Computed values

We ran HSE06 on r²SCAN geometries on an O atom (bonded to 1 In and 3 Zn; 2.56 Å from the defect) at an O vacancy (charge +2; the missing O was bonded to 3 In and 1 Zn; nearest metals In at 2.2 Å, Zn at 2.3 Å, In at 2.4 Å, In at 2.6 Å and Ga at 3.1 Å) in InGaZnO4 in the amorphous phase (remark: such values missed their lab check; a learned potential made the glass) and found that its quadrupole coupling C_Q of ¹⁷O is -2.31 MHz.